DFT results

According to DFT-r2SCAN, CaAg4Zn (Pmma) has a (ρλ)_max (worst transport axis) of 22.1 ×10⁻¹⁶ Ω m². According to DFT-r2SCAN, Rh2MnMo (No. 139) has a formation energy from the elements of -0.24 eV atom⁻¹. At the DFT-r2SCAN level, Zr6C2NSe3 (No. 12) shows a CIE 1976 lightness of 69, a CIELAB a* of 5, a b* coordinate in CIELAB colour space of 3 and a CIELAB chroma of 6. According to r²SCAN+SOC, Fe(C4H4N8)(SCN)2·2H2O (P-1) has a valence-band spin splitting Δv of 0.00 meV, a valence-band linear Rashba/Dresselhaus spin-splitting coefficient of 0.00 eV Å, a spin splitting of the conduction band of 0.00 meV and a conduction-band spin-splitting coefficient α of 0.00 eV Å. At the DFT-r2SCAN level, Cs2KAgF6 (Fm-3m) shows a formation energy from the elements of -2.37 eV atom⁻¹. At the r²SCAN+rVV10 level, C5H8O4 (No. 15) shows an avg. Bader vol. (C) of 7.0 Å3, an avg. Bader vol. (H) of 4.8 Å3 and an avg. Bader vol. (O) of 16.0 Å3. At the r²SCAN+U level, VAlO3 (No. 2) shows an elastic constant C11 of 406 GPa, an elastic constant C12 of 164 GPa, an elastic constant C13 of 154 GPa, an elastic constant C22 of 398 GPa, an elastic constant C23 of 150 GPa and an elastic constant C33 of 414 GPa. At the DFT-HSE06 level, C17H12O4 (No. 2) shows a theoretical Eg of 3.47 eV. At the DFT-r2SCAN level, CuRu3Sc2 (No. 166) shows a volume dependence of the magnetic moment, ∂ln m/∂ln V of 7.01 and a bulk modulus (K) of 173 GPa. According to r²SCAN+rVV10, Cs2SiSeS2 (No. 12) has an electron effective mass for density of states calculations of 2.3 mₑ, an effective density of states in the conduction band at 300 K of 8.9e+19 cm⁻³, an energy separation between the two lowest conduction bands of 0.27 eV, a mh of 2.2 mₑ, a valence-band density-of-states effective mass of 2.4 mₑ and an effective density of states in the valence band at 300 K of 9.4e+19 cm⁻³. According to r²SCAN shifted to the HSE06 gap, AcLiSbH (No. 156) has a real part of the refractive index at 589 nm with the electric field perpendicular to c of 3.67 and a refractive index along the c axis at 589 nm of 3.84. According to DFT-r2SCAN, Pt3Rh12Co (No. 123) has a maximum spin moment within an atomic sphere of 2.30 μB. According to r²SCAN+rVV10, Bi4ZnY2 (No. 115) has a formation energy from the elements of -0.59 eV atom⁻¹. According to r²SCAN+rVV10, AcPmNa2Se4 (No. 10) (remark: 4f levels left out) has an energy above the hull (EAH) of 11 meV atom⁻¹, a theoretical density of 5.39 g/cm3 and an E_form (SOC) of -1.963 eV atom⁻¹. At the DFT-r2SCAN level, GdGeSbO6 (No. 149) shows an unsigned on-site spin magnetic moment (Gd, w/ SOC) of 6.85 μB and a total ms (with SOC) of 6.97 μB per formula unit. According to r²SCAN+rVV10, Fr2OHBr (No. 11) has a principal component of the electric field gradient at the oxygen site of 14.4 ×10²¹ V/m², an O-site field-gradient asymmetry parameter of 0.05, an O quadrupolar coupling magnitude of 8.93 MHz, a highest NQR transition frequency for O of 2.68 MHz, a principal component of the electric field gradient at the hydrogen site of 4.58 ×10²¹ V/m² and a H-site field-gradient asymmetry parameter of 0.00.